Electron carriers in Sn2AuAs3 (Cc) was studied in r2SCAN + spin-orbit coupling (remark: The undoped crystal's own electrons and holes change the coefficient by 10 μV/K or more up to 10²⁰ per cm³ at 300 K, up to 10²⁰ at 600 K and up to 10²⁰ at 900 K, and the second set's often at heavier doping and lower temperature too. Those values hang on the overlap, and on giving electrons and holes the same relaxation time. r2SCAN can close a real gap. HSE06 gives these bands no gap), where its thermopower at room temperature for a doping level of 1e+18 cm⁻³ equals -10 μV/K, its thermopower at room temperature for a doping level of 1e+19 cm⁻³ equals -11 μV/K, its thermopower at room temperature for a doping level of 1e+20 cm⁻³ equals -17 μV/K and its thermopower at room temperature for a doping level of 1e+21 cm⁻³ equals -29 μV/K.
Within HSE06 + spin-orbit coupling, electrons in FeSn2(CN)6 (P-3) is found to have a thermopower at room temperature for a doping level of 1e+18 cm⁻³ of -681 μV/K, a thermopower at room temperature for a doping level of 1e+19 cm⁻³ of -482 μV/K, a thermopower at room temperature for a doping level of 1e+20 cm⁻³ of -286 μV/K and a thermopower at room temperature for a doping level of 1e+21 cm⁻³ of -106 μV/K.
Valence-band holes in NaOH·H2O (Pbca) was studied in HSE06 + spin-orbit coupling (remark: The holes are so heavy that they may hop rather than move in bands, which the calculation assumes), where its thermopower at room temperature for a doping level of 1e+18 cm⁻³ equals 816 μV/K, its thermopower at room temperature for a doping level of 1e+19 cm⁻³ equals 618 μV/K, its thermopower at room temperature for a doping level of 1e+20 cm⁻³ equals 421 μV/K and its thermopower at room temperature for a doping level of 1e+21 cm⁻³ equals 233 μV/K.
Within r2SCAN + spin-orbit coupling, electrons in Sr2Bi2O7 (Imma) (remark: The undoped crystal's own electrons and holes change the coefficient by 10 μV/K or more up to 10¹⁸ per cm³ at 900 K, and the second set's often at heavier doping and lower temperature too. Those values hang on the gap, and on giving electrons and holes the same relaxation time. r2SCAN usually makes a gap too narrow. HSE06 gives these bands a gap of 1.71 eV) is found to have a thermopower at room temperature for a doping level of 1e+18 cm⁻³ of -343 μV/K, a thermopower at room temperature for a doping level of 1e+19 cm⁻³ of -160 μV/K and a thermopower at room temperature for a doping level of 1e+20 cm⁻³ of -46 μV/K.
Valence-band holes in ZrGeTe4 (Cmc2_1) was studied in r2SCAN + spin-orbit coupling (remark: The undoped crystal's own electrons and holes change the coefficient by 10 μV/K or more up to 10¹⁹ per cm³ at 600 K and up to 10¹⁹ at 900 K, and the second set's often at heavier doping and lower temperature too. Those values, of which some even have their sign reversed, hang on the gap, and on giving electrons and holes the same relaxation time. r2SCAN usually makes a gap too narrow. HSE06 gives these bands a gap of 0.62 eV), where its thermopower at room temperature for a doping level of 1e+18 cm⁻³ equals 382 μV/K, its thermopower at room temperature for a doping level of 1e+19 cm⁻³ equals 197 μV/K, its thermopower at room temperature for a doping level of 1e+20 cm⁻³ equals 82 μV/K and its thermopower at room temperature for a doping level of 1e+21 cm⁻³ equals 36 μV/K.
Within r2SCAN + spin-orbit coupling, electrons in BaPtF (R-3m) (remark: The undoped crystal's own electrons and holes change the coefficient by 10 μV/K or more up to 10¹⁸ per cm³ at 600 K and up to 10¹⁹ at 900 K, and the second set's often at heavier doping and lower temperature too. Those values hang on the gap, and on giving electrons and holes the same relaxation time. r2SCAN usually makes a gap too narrow. HSE06 gives these bands a gap of 0.75 eV) is found to have a thermopower at room temperature for a doping level of 1e+18 cm⁻³ of -362 μV/K, a thermopower at room temperature for a doping level of 1e+19 cm⁻³ of -176 μV/K and a thermopower at room temperature for a doping level of 1e+20 cm⁻³ of -52 μV/K.
Valence-band holes in SnZnCu2S4 (P-42c) was studied in r2SCAN + spin-orbit coupling (remark: The undoped crystal's own electrons and holes change the coefficient by 10 μV/K or more up to 10¹⁸ per cm³ at 600 K and up to 10¹⁹ at 900 K, and the second set's often at heavier doping and lower temperature too. Those values, of which some even have their sign reversed, hang on the gap, and on giving electrons and holes the same relaxation time. r2SCAN usually makes a gap too narrow. HSE06 gives these bands a gap of 1.28 eV), where its thermopower at room temperature for a doping level of 1e+18 cm⁻³ equals 552 μV/K, its thermopower at room temperature for a doping level of 1e+19 cm⁻³ equals 360 μV/K, its thermopower at room temperature for a doping level of 1e+20 cm⁻³ equals 199 μV/K and its thermopower at room temperature for a doping level of 1e+21 cm⁻³ equals 72 μV/K.
Electrons in Sr5Bi2O2 (P4/mmm) was studied in r2SCAN + spin-orbit coupling (remark: The undoped crystal's own electrons and holes change the coefficient by 10 μV/K or more up to 10¹⁸ per cm³ at 600 K and up to 10¹⁹ at 900 K, and the second set's often at heavier doping and lower temperature too. Those values hang on the gap, and on giving electrons and holes the same relaxation time. r2SCAN usually makes a gap too narrow. HSE06 gives these bands a gap of 0.63 eV), where its thermopower at room temperature for a doping level of 1e+18 cm⁻³ equals -341 μV/K, its thermopower at room temperature for a doping level of 1e+19 cm⁻³ equals -161 μV/K and its thermopower at room temperature for a doping level of 1e+20 cm⁻³ equals -48 μV/K.
Within HSE06 + spin-orbit coupling, electrons in BTe (R-3m) is found to have a thermopower at room temperature for a doping level of 1e+18 cm⁻³ of -534 μV/K, a thermopower at room temperature for a doping level of 1e+19 cm⁻³ of -344 μV/K, a thermopower at room temperature for a doping level of 1e+20 cm⁻³ of -198 μV/K and a thermopower at room temperature for a doping level of 1e+21 cm⁻³ of -74 μV/K.
Within HSE06 + spin-orbit coupling, electron carriers in CuY3O6 (P-1) is found to have a thermopower at room temperature for a doping level of 1e+18 cm⁻³ of -632 μV/K, a thermopower at room temperature for a doping level of 1e+19 cm⁻³ of -435 μV/K, a thermopower at room temperature for a doping level of 1e+20 cm⁻³ of -242 μV/K and a thermopower at room temperature for a doping level of 1e+21 cm⁻³ of -76 μV/K.
Within HSE06 + spin-orbit coupling, valence-band holes in ZnMgSe2 (Pna2_1) is found to have a thermopower at room temperature for a doping level of 1e+18 cm⁻³ of 546 μV/K, a thermopower at room temperature for a doping level of 1e+19 cm⁻³ of 349 μV/K, a thermopower at room temperature for a doping level of 1e+20 cm⁻³ of 165 μV/K and a thermopower at room temperature for a doping level of 1e+21 cm⁻³ of 47 μV/K.
Within HSE06 + spin-orbit coupling, electrons in K2Pb2O3 (I213) is found to have a thermopower at room temperature for a doping level of 1e+18 cm⁻³ of -418 μV/K, a thermopower at room temperature for a doping level of 1e+19 cm⁻³ of -223 μV/K, a thermopower at room temperature for a doping level of 1e+20 cm⁻³ of -78 μV/K and a thermopower at room temperature for a doping level of 1e+21 cm⁻³ of -25 μV/K.